Calculations on Ge1 P3 Zr2 (space group P-4m2) (at the lattice parameters of Zr2GeAs3) with rSCAN yield an average DOS within approximately ±0.2 eV of the Fermi level of 0.336 states/eV per atom. With OFR2, we obtain for Al2 Co1 Pd6 (space group Fmmm) a net magnetization of 0.27 Bohr magnetons per atom. Calculations on Bi1 Li1 O1 Se1 (space group P4/nmm) with PBEsol yield an average volume per atom of 17.4 Å^3/atom. With r2SCAN-L, we obtain for Hf1 Ru1 Sc1 (space group Pmmm) an average DOS within approximately ±0.4 eV of the Fermi level of 0.811 states/eV per atom.